| formula | case | theory | remark | potential energy change at 1.2 fs [eV] | potential energy change at 7.1 fs [eV] | potential energy change at 13.1 fs [eV] | potential energy change at 19.7 fs [eV] | potential energy change at 26.9 fs [eV] | potential energy change at 28.4 fs [eV] |
|---|---|---|---|---|---|---|---|---|---|
| Si(110) with one chemisorbed hydrogen atom on every atop site | one impact of a neutral 25 eV Ar atom, normal incidence, aim point 0.1 Å from the highest-lying Si, line–atom distances 0.91 Å (H, 1.2 Å above top) and 0.10 Å (Si, at top), 0 K slab, depth = distance below the highest host atom, negative when above | r²SCAN molecular dynamics | one trajectory, not a mean | -0.01 | 0.14 | 1.05 | 3.32 | 11.42 | 12.69 |